Relaxed structures from a DFT study of these cases:
- methoxo(methyl)bis(methylcyclopentadienyl)hafnium adsorbed on amorphous SiO2 with 4.1 F per nm²
- the reaction F* + Hf(MeCp)2Me(OMe) → OMe* + Hf(MeCp)2MeF (Hf(MeCp)2Me(OMe) = methoxo(methyl)bis(methylcyclopentadienyl)hafnium) on amorphous SiO2 with 4.1 F per nm²
- the reaction F* + Hf(MeCp)2Me(OMe) → Me* + Hf(MeCp)2F(OMe) (Hf(MeCp)2Me(OMe) = methoxo(methyl)bis(methylcyclopentadienyl)hafnium) on amorphous SiO2 with 4.1 F per nm²

They can include metastable forms and reference structures, such as a clean host or a free molecule. Learned potentials proposed many of the starting structures, and made any amorphous part.

A slab (CF5H9O55Si29), relaxed in r2SCAN+rVV10 with the first 34 atoms held:
99
Lattice="12.0481 0 0 -0.1842 12.0409 0 0 0 32.5" pbc="T T F"
H 6.495 8.504 6
H 1.397 2.37 6.221
H 5.891 4.253 6.189
H 11.44 11.547 6.236
O 0.269 11.59 6.618
O 0.771 2.226 6.933
O 8.161 3.645 7.092
H 10.634 4.226 7.212
Si 6.606 3.958 7.436
Si 6.571 8.685 7.449
Si 0.771 0.764 7.654
O 7.192 10.182 7.744
H 2.94 4.14 7.884
Si 9.444 3.98 8.027
O 5.941 2.668 8.148
O 7.549 7.546 8.092
O 5.076 8.57 8.086
O 2.237 0.405 8.21
O 6.488 5.182 8.481
O 9.145 0.083 8.704
O 11.695 0.874 8.784
O 9.067 5.368 8.81
O 3.884 10.753 8.875
O 9.703 2.679 8.951
Si 7.654 6.183 8.968
Si 7.948 10.878 9
Si 3.326 0.06 9.346
Si 10.2 1.178 9.301
Si 4.285 9.267 9.312
O 8.806 9.659 9.647
O 2.968 8.441 9.835
O 6.863 11.426 10.101
O 5.329 9.28 10.562
O 2.308 11.819 10.685
Si 3.014 4.297 9.329
O 3.01 5.892 9.466
O 4.47 1.164 9.66
Si 5.359 2.515 9.661
O 4.383 3.748 9.989
O 1.806 3.586 10.145
O 7.308 6.456 10.519
Si 2.847 7.023 10.576
O 6.538 2.618 10.781
O 10.35 1.103 10.902
Si 9.181 9.479 11.223
O 1.403 6.791 11.282
O 10.658 10.024 11.503
O 11.738 3.286 11.552
O 4.128 7.034 11.584
Si 1.308 3.314 11.665
O 9.007 7.962 11.734
Si 7.102 11.495 11.709
O 9.045 3.184 11.759
Si 10.459 2.374 11.911
Si 4.973 8.395 11.92
Si 7.612 2.442 11.977
Si 7.666 7.079 11.958
Si 1.999 0.285 12.134
O 7.962 0.868 12.055
O 8.143 10.346 12.1
O 1.958 1.919 12.215
O 0.314 11.811 12.35
O 6.407 7.95 12.52
O 1.724 4.575 12.63
Si 1.18 6.115 12.747
O 5.848 11.362 12.73
Si 11.408 10.606 12.809
O 4.001 9.26 12.875
O 7.988 5.923 13.029
O 0.226 9.353 13.347
O 2.739 11.609 13.258
O 10.726 1.838 13.401
O 11.726 6.092 13.366
O 7.086 2.804 13.47
O 1.938 7.184 13.724
O 10.363 11.262 13.88
Si 3.353 10.275 13.96
Si 1.131 8.468 14.362
Si 5.894 11.381 14.373
Si 10.266 0.719 14.458
Si 8.544 5.668 14.512
F 9.154 4.215 14.567
O 8.742 1.064 14.85
Si 7.372 1.923 14.815
O 6.189 0.835 14.939
Si 11.312 6.445 14.929
O 9.713 6.694 14.926
O 2.269 9.49 14.881
F 7.115 10.515 14.853
O 4.538 10.747 14.94
H 1.364 4.32 15.386
O 0.08 7.789 15.396
F 7.367 5.771 15.534
F 11.145 0.876 15.752
O 11.614 5.223 15.924
F 7.284 2.873 16.054
C 0.859 4.73 16.265
H 1.474 5.52 16.703
H 0.724 3.933 16.994

A slab (CF5H9O54Si29), relaxed in r2SCAN+rVV10 with the first 34 atoms held:
98
Lattice="12.0481 0 0 -0.1842 12.0409 0 0 0 32.5" pbc="T T F"
H 6.495 8.504 6
H 1.397 2.37 6.221
H 5.891 4.253 6.189
H 11.44 11.547 6.236
O 0.269 11.591 6.618
O 0.771 2.226 6.933
O 8.161 3.645 7.092
H 10.633 4.226 7.212
Si 6.606 3.958 7.436
Si 6.571 8.685 7.449
Si 0.771 0.764 7.654
O 7.192 10.182 7.744
H 2.94 4.14 7.884
Si 9.444 3.98 8.027
O 5.941 2.668 8.148
O 7.549 7.546 8.092
O 5.076 8.57 8.086
O 2.237 0.405 8.21
O 6.488 5.182 8.481
O 9.145 0.083 8.704
O 11.695 0.874 8.784
O 9.067 5.368 8.81
O 3.884 10.753 8.875
O 9.703 2.679 8.951
Si 7.654 6.183 8.968
Si 7.948 10.878 9.001
Si 3.326 0.06 9.347
Si 10.2 1.178 9.301
Si 4.285 9.267 9.312
O 8.806 9.659 9.647
O 2.968 8.441 9.835
O 6.863 11.426 10.101
O 5.329 9.28 10.562
O 2.308 11.819 10.685
Si 3.013 4.298 9.329
O 3.012 5.893 9.465
O 4.47 1.164 9.659
Si 5.359 2.515 9.66
O 4.383 3.748 9.988
O 1.805 3.589 10.146
O 7.312 6.454 10.521
Si 2.847 7.023 10.576
O 6.538 2.62 10.78
O 10.347 1.102 10.903
Si 9.183 9.482 11.222
O 1.403 6.79 11.28
O 10.659 10.03 11.499
O 11.739 3.283 11.554
O 4.129 7.034 11.583
Si 1.31 3.315 11.667
O 9.01 7.966 11.734
Si 7.101 11.495 11.709
O 9.044 3.186 11.758
Si 10.458 2.374 11.909
Si 4.973 8.394 11.92
Si 7.611 2.444 11.976
Si 7.671 7.081 11.958
Si 2 0.287 12.134
O 7.959 0.869 12.055
O 8.144 10.348 12.1
O 1.963 1.921 12.214
O 0.312 11.821 12.349
O 6.409 7.948 12.52
O 1.721 4.576 12.632
Si 1.173 6.116 12.745
O 5.847 11.361 12.73
Si 11.411 10.61 12.804
O 4.002 9.258 12.876
O 8.002 5.93 13.033
O 0.232 9.36 13.339
O 2.737 11.607 13.257
O 10.718 1.843 13.404
O 11.716 6.091 13.356
O 7.086 2.807 13.469
O 1.927 7.184 13.725
O 10.363 11.263 13.878
Si 3.349 10.272 13.96
Si 1.123 8.47 14.362
Si 5.889 11.381 14.372
Si 10.259 0.716 14.454
Si 8.553 5.674 14.515
F 9.156 4.212 14.573
O 8.735 1.06 14.847
Si 7.366 1.921 14.812
O 6.182 0.836 14.936
Si 11.346 6.415 14.946
O 2.266 9.489 14.881
F 7.112 10.518 14.855
O 4.535 10.745 14.939
O 9.733 6.67 14.956
O 0.065 7.803 15.393
F 7.372 5.77 15.534
H 11.429 4.091 15.74
F 11.133 0.882 15.751
H 0.905 4.942 16.029
C 11.865 5.043 16.045
F 7.287 2.87 16.053
H 11.569 5.243 17.076

A slab (CF5H9O54Si29), relaxed in r2SCAN+rVV10 with the first 34 atoms held:
98
Lattice="12.0481 0 0 -0.1842 12.0409 0 0 0 32.5" pbc="T T F"
H 6.495 8.504 6
H 1.397 2.37 6.221
H 5.891 4.253 6.189
H 11.44 11.547 6.236
O 0.269 11.59 6.618
O 0.771 2.226 6.933
O 8.161 3.645 7.092
H 10.634 4.226 7.212
Si 6.606 3.958 7.436
Si 6.571 8.685 7.449
Si 0.771 0.764 7.654
O 7.192 10.182 7.744
H 2.94 4.14 7.884
Si 9.444 3.98 8.027
O 5.941 2.668 8.148
O 7.549 7.546 8.092
O 5.076 8.57 8.086
O 2.237 0.405 8.21
O 6.488 5.182 8.481
O 9.145 0.083 8.704
O 11.695 0.874 8.784
O 9.067 5.368 8.81
O 3.884 10.753 8.875
O 9.703 2.679 8.951
Si 7.654 6.183 8.968
Si 7.948 10.878 9.001
Si 3.326 0.06 9.347
Si 10.2 1.178 9.301
Si 4.285 9.267 9.312
O 8.806 9.659 9.647
O 2.968 8.441 9.835
O 6.863 11.426 10.101
O 5.329 9.28 10.562
O 2.308 11.819 10.685
Si 3.014 4.298 9.329
O 3.015 5.893 9.464
O 4.47 1.163 9.66
Si 5.359 2.515 9.66
O 4.382 3.747 9.989
O 1.804 3.59 10.146
O 7.312 6.454 10.521
Si 2.848 7.022 10.575
O 6.538 2.62 10.78
O 10.347 1.103 10.903
Si 9.182 9.481 11.223
O 1.404 6.788 11.278
O 10.658 10.031 11.5
O 11.74 3.284 11.554
O 4.129 7.034 11.583
Si 1.31 3.315 11.667
O 9.01 7.965 11.734
Si 7.101 11.496 11.709
O 9.044 3.186 11.758
Si 10.459 2.375 11.91
Si 4.974 8.394 11.92
Si 7.611 2.444 11.976
Si 7.671 7.081 11.958
Si 1.999 0.287 12.134
O 7.959 0.87 12.056
O 8.143 10.348 12.1
O 1.963 1.921 12.213
O 0.311 11.822 12.348
O 6.409 7.948 12.52
O 1.721 4.576 12.633
Si 1.173 6.115 12.743
O 5.846 11.362 12.729
Si 11.41 10.612 12.805
O 4.002 9.258 12.876
O 8.002 5.93 13.033
O 0.23 9.362 13.341
O 2.736 11.606 13.257
O 10.718 1.844 13.404
O 11.715 6.091 13.354
O 7.084 2.808 13.469
O 1.927 7.186 13.722
O 10.361 11.265 13.878
Si 3.349 10.272 13.96
Si 1.123 8.47 14.362
Si 5.889 11.381 14.372
Si 10.258 0.718 14.455
Si 8.55 5.677 14.517
F 9.148 4.213 14.581
O 8.735 1.064 14.849
Si 7.364 1.923 14.812
O 6.181 0.836 14.935
Si 11.345 6.414 14.944
O 2.266 9.488 14.881
F 7.112 10.518 14.854
O 4.534 10.746 14.939
O 9.734 6.671 14.955
O 0.066 7.8 15.392
F 7.368 5.78 15.535
H 11.439 4.086 15.725
F 11.133 0.884 15.751
H 0.905 4.946 16.035
C 11.865 5.039 16.04
F 7.281 2.872 16.052
H 11.557 5.23 17.069

A slab (CF5H9O55Si29), relaxed in r2SCAN+rVV10 with the first 34 atoms held:
99
Lattice="12.0481 0 0 -0.1842 12.0409 0 0 0 32.5" pbc="T T F"
H 6.495 8.504 6
H 1.397 2.37 6.221
H 5.891 4.253 6.189
H 11.44 11.547 6.236
O 0.269 11.59 6.618
O 0.771 2.226 6.933
O 8.161 3.645 7.092
H 10.634 4.226 7.212
Si 6.606 3.958 7.436
Si 6.571 8.685 7.449
Si 0.771 0.764 7.654
O 7.192 10.182 7.744
H 2.94 4.14 7.884
Si 9.444 3.98 8.027
O 5.941 2.668 8.148
O 7.549 7.546 8.092
O 5.076 8.57 8.086
O 2.237 0.405 8.21
O 6.488 5.182 8.481
O 9.145 0.083 8.704
O 11.695 0.874 8.784
O 9.067 5.368 8.81
O 3.884 10.753 8.875
O 9.703 2.679 8.951
Si 7.654 6.183 8.968
Si 7.948 10.878 9
Si 3.326 0.06 9.346
Si 10.2 1.178 9.301
Si 4.285 9.267 9.312
O 8.806 9.659 9.647
O 2.968 8.441 9.835
O 6.863 11.426 10.101
O 5.329 9.28 10.562
O 2.308 11.819 10.685
Si 3.013 4.296 9.33
O 3.012 5.892 9.466
O 4.47 1.164 9.66
Si 5.36 2.515 9.662
O 4.382 3.747 9.988
O 1.804 3.592 10.15
O 7.309 6.457 10.519
Si 2.849 7.023 10.575
O 6.538 2.624 10.782
O 10.345 1.096 10.901
Si 9.181 9.482 11.223
O 1.404 6.792 11.281
O 10.658 10.025 11.5
O 11.735 3.274 11.553
O 4.127 7.036 11.587
Si 1.303 3.313 11.668
O 9.007 7.964 11.738
Si 7.1 11.496 11.71
O 9.048 3.181 11.76
Si 10.458 2.36 11.92
Si 4.972 8.397 11.921
Si 7.612 2.445 11.979
Si 7.666 7.082 11.957
Si 1.997 0.289 12.131
O 7.953 0.871 12.054
O 8.141 10.347 12.1
O 1.964 1.923 12.217
O 0.311 11.822 12.339
O 6.406 7.949 12.522
O 1.708 4.576 12.637
Si 1.176 6.116 12.743
O 5.846 11.359 12.732
Si 11.403 10.621 12.803
O 3.998 9.26 12.876
O 7.989 5.924 13.029
O 11.705 6.107 13.343
O 0.237 9.369 13.333
O 2.733 11.611 13.26
O 10.722 1.825 13.405
O 7.091 2.815 13.471
O 1.921 7.186 13.728
O 10.369 11.266 13.881
Si 3.354 10.279 13.958
Si 1.13 8.482 14.353
Si 5.893 11.389 14.375
Si 10.273 0.722 14.501
Si 8.537 5.666 14.511
F 9.185 4.229 14.574
O 8.73 1.058 14.843
Si 7.372 1.925 14.815
O 6.178 0.846 14.934
Si 11.297 6.493 14.884
O 9.7 6.703 14.935
O 2.269 9.495 14.884
F 7.109 10.521 14.86
O 4.535 10.754 14.941
H 0.993 1.407 15.299
O 0.053 7.817 15.379
F 7.364 5.756 15.536
H 0.553 11.72 15.674
F 11.701 5.299 15.824
C 0.462 0.703 15.947
O 11.103 0.898 15.865
F 7.286 2.881 16.05
H 0.762 0.879 16.978

A molecule (C13FH17Hf), relaxed in r2SCAN+rVV10:
32
C13FH17Hf
F -1.232 -1.083 -1.62
Hf -0.315 -0.585 -0.001
C 2.036 -0.818 0.901
C 2.177 -0.16 -0.349
C 2.804 1.174 -0.584
C 1.746 -1.069 -1.346
C 1.364 -2.279 -0.721
C 1.55 -2.125 0.669
H 2.284 -0.395 1.864
H 2.491 1.602 -1.537
H 3.892 1.074 -0.613
H 2.566 1.886 0.207
H 1.696 -0.859 -2.405
H 0.95 -3.143 -1.218
H 1.334 -2.864 1.424
C -0.39 1.889 -0.13
C -1.708 1.497 -0.475
C -2.364 1.672 -1.803
C -2.271 0.886 0.663
C -1.33 0.94 1.724
C -0.169 1.571 1.239
H 0.303 2.392 -0.788
H -3.005 2.557 -1.799
H -2.978 0.807 -2.054
H -1.626 1.796 -2.595
H -3.249 0.43 0.709
H -1.475 0.546 2.718
H 0.729 1.77 1.801
C -1.312 -2.07 1.359
H -1.171 -3.08 0.96
H -0.939 -2.079 2.388
H -2.389 -1.883 1.412

A slab (CF5H9O55Si29), relaxed in r2SCAN+rVV10 with the first 34 atoms held:
99
Lattice="12.0481 0 0 -0.1842 12.0409 0 0 0 32.5" pbc="T T F"
H 6.495 8.504 6
H 1.397 2.37 6.221
H 5.891 4.253 6.189
H 11.44 11.547 6.236
O 0.269 11.59 6.618
O 0.771 2.226 6.933
O 8.161 3.645 7.092
H 10.634 4.226 7.212
Si 6.606 3.958 7.436
Si 6.571 8.685 7.449
Si 0.771 0.764 7.654
O 7.192 10.182 7.744
H 2.94 4.14 7.884
Si 9.444 3.98 8.027
O 5.941 2.668 8.148
O 7.549 7.546 8.092
O 5.076 8.57 8.086
O 2.237 0.405 8.21
O 6.488 5.182 8.481
O 9.145 0.083 8.704
O 11.695 0.874 8.784
O 9.067 5.368 8.81
O 3.884 10.753 8.875
O 9.703 2.679 8.951
Si 7.654 6.183 8.968
Si 7.948 10.878 9
Si 3.326 0.06 9.346
Si 10.2 1.178 9.301
Si 4.285 9.267 9.312
O 8.806 9.659 9.647
O 2.968 8.441 9.835
O 6.863 11.426 10.101
O 5.329 9.28 10.562
O 2.308 11.819 10.685
Si 3.011 4.297 9.33
O 3.009 5.892 9.469
O 4.471 1.164 9.659
Si 5.359 2.516 9.662
O 4.38 3.747 9.988
O 1.801 3.594 10.15
O 7.308 6.457 10.519
Si 2.849 7.024 10.578
O 6.536 2.626 10.784
O 10.343 1.096 10.902
Si 9.186 9.481 11.221
O 1.406 6.795 11.289
O 10.667 10.016 11.492
O 11.735 3.275 11.556
O 4.128 7.037 11.588
Si 1.303 3.312 11.669
O 9.007 7.964 11.738
Si 7.104 11.496 11.709
O 9.048 3.184 11.755
Si 10.456 2.36 11.919
Si 4.972 8.398 11.922
Si 7.613 2.448 11.978
Si 7.665 7.083 11.956
Si 1.999 0.289 12.133
O 7.951 0.872 12.056
O 8.149 10.35 12.098
O 1.965 1.923 12.214
O 0.313 11.82 12.339
O 6.407 7.95 12.522
O 1.707 4.576 12.638
Si 1.178 6.116 12.749
O 5.851 11.354 12.731
Si 11.412 10.61 12.797
O 4.001 9.261 12.879
O 7.989 5.924 13.028
O 11.706 6.105 13.349
O 0.248 9.359 13.322
O 2.738 11.612 13.257
O 10.714 1.827 13.406
O 7.101 2.818 13.475
O 1.922 7.18 13.739
O 10.36 11.245 13.864
Si 3.356 10.283 13.961
Si 1.136 8.485 14.355
Si 5.898 11.385 14.374
Si 10.292 0.695 14.485
Si 8.538 5.673 14.509
F 9.197 4.239 14.581
O 8.75 1.059 14.846
Si 7.387 1.919 14.81
O 6.193 0.842 14.931
Si 11.293 6.507 14.883
O 9.697 6.716 14.932
O 2.274 9.495 14.885
F 7.115 10.516 14.86
O 4.54 10.755 14.941
O 0.053 7.825 15.38
F 7.367 5.755 15.537
O 11.213 0.779 15.798
F 11.685 5.316 15.837
H 11.389 2.839 16.094
F 7.311 2.87 16.052
C 11.213 1.922 16.659
H 10.261 2.001 17.188
H 12.015 1.788 17.382

A slab (C14F6H26HfO55Si29), relaxed in r2SCAN+rVV10 with the first 34 atoms held:
131
Lattice="12.0481 0 0 -0.1842 12.0409 0 0 0 32.5" pbc="T T F"
H 6.495 8.504 6
H 1.397 2.37 6.221
H 5.891 4.253 6.189
H 11.44 11.547 6.236
O 0.269 11.59 6.618
O 0.771 2.226 6.933
O 8.161 3.645 7.092
H 10.634 4.226 7.212
Si 6.606 3.958 7.436
Si 6.571 8.685 7.449
Si 0.771 0.764 7.654
O 7.192 10.182 7.744
H 2.94 4.14 7.884
Si 9.444 3.98 8.027
O 5.941 2.668 8.148
O 7.549 7.546 8.092
O 5.076 8.57 8.086
O 2.237 0.405 8.21
O 6.488 5.182 8.481
O 9.145 0.083 8.704
O 11.695 0.874 8.784
O 9.067 5.368 8.81
O 3.884 10.753 8.875
O 9.703 2.679 8.951
Si 7.654 6.183 8.968
Si 7.948 10.878 9
Si 3.326 0.06 9.346
Si 10.2 1.178 9.301
Si 4.285 9.267 9.312
O 8.806 9.659 9.647
O 2.968 8.441 9.835
O 6.863 11.426 10.101
O 5.329 9.28 10.562
O 2.308 11.819 10.685
Si 3.017 4.299 9.328
O 3.026 5.895 9.462
O 4.471 1.163 9.659
Si 5.36 2.514 9.662
O 4.382 3.745 9.99
O 1.803 3.602 10.144
O 7.314 6.454 10.521
Si 2.85 7.023 10.572
O 6.536 2.623 10.785
O 10.346 1.098 10.902
Si 9.178 9.482 11.224
O 1.397 6.791 11.261
O 11.735 3.28 11.54
O 10.654 10.032 11.498
O 4.121 7.039 11.593
O 9.048 3.187 11.747
Si 1.303 3.318 11.661
O 9.008 7.965 11.741
Si 7.1 11.5 11.71
Si 10.458 2.37 11.908
Si 4.975 8.397 11.924
O 7.963 0.872 12.049
Si 7.616 2.447 11.976
Si 7.669 7.077 11.961
Si 1.997 0.295 12.129
O 8.136 10.346 12.101
O 1.969 1.93 12.204
O 0.305 11.84 12.335
O 6.408 7.942 12.522
O 1.692 4.585 12.628
Si 1.161 6.125 12.725
O 5.847 11.379 12.736
Si 11.409 10.628 12.794
O 4.019 9.26 12.894
O 7.993 5.92 13.035
O 2.732 11.598 13.239
O 11.693 6.118 13.327
O 0.244 9.383 13.324
O 10.725 1.842 13.399
O 7.109 2.816 13.473
O 1.905 7.203 13.703
H 4.114 3.909 13.806
O 10.367 11.266 13.875
Si 3.355 10.285 13.963
H 5.485 4.978 14.147
H 3.829 5.581 14.326
Si 1.127 8.498 14.352
Si 5.889 11.405 14.38
Si 10.269 0.72 14.458
F 9.245 4.215 14.524
C 4.475 4.705 14.473
Si 8.563 5.638 14.504
O 8.74 1.046 14.834
Si 7.386 1.934 14.82
O 6.191 0.858 14.947
Si 11.3 6.499 14.873
O 9.705 6.692 14.942
O 2.273 9.497 14.884
F 7.097 10.522 14.864
O 4.525 10.786 14.944
H 3.474 1.798 15.012
H 1.919 2.63 15.156
O 0.041 7.83 15.364
H 2.027 0.906 15.51
H 5.008 7.258 15.485
C 2.556 1.861 15.599
F 7.41 5.676 15.551
F 11.144 0.878 15.752
O 4.48 4.282 15.794
F 11.732 5.303 15.803
H 2.397 6.462 15.928
F 7.362 2.882 16.057
C 5.059 7.584 16.526
H 4.916 8.668 16.544
C 2.748 6.466 16.948
H 6.065 7.376 16.891
C 2.855 2.157 17.029
H 4.926 1.403 17.287
C 4.025 6.913 17.367
C 4.046 1.852 17.724
H 0.991 3.15 17.712
Hf 3.93 4.374 17.658
C 1.989 2.804 17.942
H 1.049 5.559 18.063
C 2.049 5.961 18.069
H 6.578 5.195 18.179
H 6.502 3.446 18.387
C 5.977 4.381 18.598
C 4.114 6.661 18.755
C 3.902 2.273 19.071
C 2.627 2.852 19.21
C 2.901 6.079 19.192
H 4.973 6.874 19.373
H 5.969 4.513 19.685
H 4.649 2.182 19.844
H 2.213 3.272 20.113
H 2.669 5.784 20.203
